DFT results

- a-InGaZnO (In:Ga:Zn = 3:2:1), O atom (bonded to 2 Ga and 2 Zn; 3.28 Å from the defect) at interstitial H (charge -1; as H on metal; nearest metals Zn at 1.7 Å, In at 1.8 Å, In at 2.6 Å, In at 3.3 Å and Ga at 3.7 Å): HSE06 on r2SCAN geometries (remark: such values missed their lab check; a learned potential made the glass; usually not the lowest form at this charge) ¹⁷O quadrupole coupling constant (C_Q) 3.83 MHz